Simulation summary

Calculations on Zn diffusion along the Σ13 (320)[001] symmetric tilt grain boundary in fcc Cu with PBEsol (remark: the same calculation in r2SCAN missed its lab check) yield an energy difference between substitutional Zn and the most stable state of Zn there of 0.00 eV, an excess energy of the Zn_Cu–V_Cu defect complex over the most favorable Zn state there of 0.22 eV and a relative stability of the Zn interstitial/interstitialcy (energy above the lowest-energy Zn state there) of 0.28 eV.